crystal  symmetry  system  functional  remark  result
orthorhombic Cu2HgSiS4  Pmn21  As atom occupying a Hg lattice site (AsHg), 1 of 4 replaced  DFT (LDA)  -  cell spin magnetic moment 1 Bohr magnetons; maximum local spin moment 0.596 Bohr magnetons
SbSeCl  -  I atom occupying a Cl lattice site (ICl) in a sheet, 1 of 12 replaced  DFT-HSE06  doubtful  E_vac − E_VBM 6.25 eV
rhombohedral TaS2 (tantalum(IV) sulfide)  R-3m  Pb atom occupying a Ta lattice site (PbTa), 1 of 8 replaced  MACE-MPA-0 (machine-learned potential)  doubtful: it includes the strain energy of another functional's geometry  energy of substitution 4.18 eV
MgSc4PtCu2  R-3m  (10-10) surface, 4.0 Å film  DFT-PBEsol  -  E_surf 1.44 J/m^2